DFT results

According to transition-state theory on r²SCAN+rVV10 (no better than guessing on published processes), the initial uptake of tetrakis(tert-butoxo)hafnium after the inhibitor butanal (100 Pa; a layer with a one-molecule gap in each cell wherever it stays) on clean W(110) vs. amorphous HfO2 with 6.7 OH/nm² (precursor partial pressure 10 Pa) (remark: this method missed its lab check on sticking probabilities; first steps on ideal surfaces, not a film's selectivity; one patch of a glass that a learned potential made; this approach missed its lab check on selectivity; uptake on HfO2 is rough; uptake on W(110) may be too high) has a log10 of the uptake selectivity for W(110) over HfO2 (ratio of rates) at 150 °C of -7.3, a log10 of the uptake selectivity for W(110) over HfO2 (ratio of rates) at 250 °C of -8.0 and a log10 of the uptake selectivity for W(110) over HfO2 (ratio of rates) at 350 °C of -8.5.